Computed values

compound; symmetry; system; functional; remark; result
NbIr; P4/mmm, tetragonal; uniaxial [100] strain of -1%; HSE06; -; lowest zone-center optical phonon frequency (negative if imaginary) 151.2 cm-1
Hg5Sn3Se8; R-3m; -; HSE06; -; computed VBM–CBM gap 0.0 eV
AgCuZnGeTe4; I-4, tetragonal; -; r²SCAN-L; doubtful: it includes the strain energy of another functional's geometry; heat of formation -0.2 eV atom⁻¹
MgTaGe; P4/nmm, tetragonal; -; PBEsol; -; heat of formation -0.3 eV atom⁻¹